{"compound": "TaMn4Rh", "space_group": "F-43m", "system": "ruthenium-on-rhodium substitution, on 1 of 4 sublattice sites", "method": "r2SCAN", "energy of substitution [eV]": 0.11}
{"compound": "C15 NbCr2", "system": "palladium-on-chromium substitution, on 1 of 16 sublattice sites", "method": "r2SCAN+rVV10", "energy of substitution [eV]": 0.21}
{"compound": "Sr2CaLaIr", "space_group": "P4/mmm", "system": "gold-on-iridium substitution, on 1 of 6 sublattice sites", "method": "PET-OMat-S (machine-learned potential)", "energy of substitution [eV]": -0.46}
{"compound": "A15 Nb3Ir", "system": "magnesium-on-iridium substitution, on 1 of 8 sublattice sites", "method": "HSE06", "density of electronic states g(E) within roughly 0.4 eV on either side of the Fermi level [states/eV per atom]": 0.562}